Computed values

DFT (PBEsol) gives the band of the Hf-O stretch of OH bonded to Hf (mixed with the motion of the slab's own bonds; the highest in wavenumber of 3 such; one mode per cell) at the reacting site before the step Hf-O-H* + HfCl4 → Hf-O-HfCl3* + HCl (earlier: HfCl4 binds at O-H and loses Cl as HCl, then H2O replaces the grafted group's Cl with OH, releasing HCl (three times)) on SiO₂(101) (α-cristobalite, 4.9 single silanols/nm²) (cell area 1.6 nm²) (remark: such values missed their lab check in r2SCAN+rVV10; less sure, as it couples to atoms that were held) a harmonic normal-mode frequency of 699 cm-1.
rev-vdW-DF2 predicts that the sublimation Ti2(OiPr)6Cl2(s) → Ti2(OiPr)6Cl2(g) (P43212 molecular crystal, primitive cell of 4 formula units) (remark: this method missed its lab check on differences between like compounds; probably too high, as the crystal has no thermal expansion or disorder; a very soft mode may overstate the entropy and pressure) has an entropy change on sublimation at 298 K and 1 bar of 247 J/(mol K).
PBE0-D3(BJ)//ωB97X-D3(BJ) predicts that the dipolar dissociation (DD) channel e⁻ + IrI(CO) → I⁻ + [Ir(CO)]⁺ + e⁻ (gas phase) (remark: not checked against measurements; a ground state's spin is unsure) has a thermochemical threshold at 0 K of 8.04 eV.
HSE06-D3(BJ)//r2SCAN+rVV10 predicts that the reaction N-H* + MoCl5 → N-MoCl4* + HCl at a full inhibitor layer of 1,2-ethanedithiol (bound by ethanedithiol + NH2* → C2H5S2* + NH3; 3.4 per nm²), less one molecule per cell, on a-Si₃N₄ surface bearing 4.3 NH₂ groups and 4.3 NH groups per nm² (1.16 nm² supercell) (remark: not checked against measurements; an unconfirmed saddle; its edge-sharing tetrahedra may be unusually reactive; one patch of a glass that a learned potential made; the reference layer relaxed to a lower form; the slab has a lower form) has an apparent barrier (transition state vs. separated reactants) of -0.12 eV, an activation barrier from the adsorbed state of 1.31 eV and a transition-state energy difference between the inhibited and uninhibited surfaces (inhibited − uninhibited, each at its best site) of 1.15 eV.
detailed balance with unit sticking on r2SCAN+rVV10//rev-vdW-DF2 gives Al(acac)(CH₃)₂ adspecies on the (110) surface of Al/Ir-terminated IrAl (acac: acetylacetonate) (remark: the same calculation in rev-vdW-DF2 missed its lab check on binding energies; a bond is so stretched that an adsorbate may be little more than its pieces) a log10(k_d/s⁻¹) for desorption at 200 °C of -2.1, a log10(k_d/s⁻¹) for desorption at 300 °C of 2.1 and a log10(k_d/s⁻¹) for desorption at 400 °C of 5.1.
HSE06 hybrid DFT gives cobalt in an interstitial position (Coᵢ) in ScAl₇N₈ (scandium aluminum nitride) (space group Cm) (ordered phase of the alloy) (remark: a lower state may be missing; less sure for a partly filled d or f shell; the host's gap may be too narrow; this method missed its lab check) a trap level E_t − E_v (3+/2+) of 0.95 eV, a trap depth E_c − E_t (3+/2+) of 4.43 eV, a trap level E_t − E_v (2+/+) of 1.95 eV, a trap depth E_c − E_t (2+/+) of 3.43 eV, a trap level E_t − E_v (+/0) of 3.86 eV and a trap depth E_c − E_t (+/0) of 1.52 eV.
RPBE//rev-vdW-DF2 gives the loss of one H atom from adsorbed CHCHC(CC)CHCHCC to the Ru(0001) surface, leaving CCHC(CC)CHCHCC* and H* an E_TS − E_IS, with the adsorbed reactant as initial state of 0.28 eV.
r2SCAN meta-GGA predicts that cleavage along the (111) plane of barium difluoride (BaF₂) (space group Fm3̄m) (fluorite structure, cleaved between atomic layers 1.79 Å apart, both surfaces F-terminated) has a decohesion energy without relaxation at a separation of 1.4 Å beyond the equilibrium interplanar spacing of 0.589 J m-2, a decohesion energy without relaxation at a separation of 1.9 Å beyond the equilibrium interplanar spacing of 0.662 J m-2, a decohesion energy without relaxation at a separation of 2.6 Å beyond the equilibrium interplanar spacing of 0.702 J m-2, a decohesion energy without relaxation at a separation of 3.6 Å beyond the equilibrium interplanar spacing of 0.716 J m-2 and an unrelaxed cleavage energy at full separation of 0.719 J m-2.